Q: What does PBEsol give for ScGaAlN₃ (Imm2)?
A: The volume is 9.7 Å³ per atom.

Q: What does HSE06 give for NiAs-type BaO (P6₃/mmc) (biaxially strained by +2% in the (101̄0) plane, cell otherwise fixed)?
A: The computed band gap is 3.75 eV.
In experiments on unstrained BaO (rocksalt, Fm-3m), the band gap is 4.0 eV.

Task: estimate the rVV10 result for GeSb2Se4 (R-3m) (at 1.5 GPa).
Answer: volume 26.1 Å³ per atom

Q: What does r2SCAN+rVV10 give for LaZnSi (Imma)?
A: The density of states within about 0.2 eV of the Fermi level is 0.469 states/eV per atom.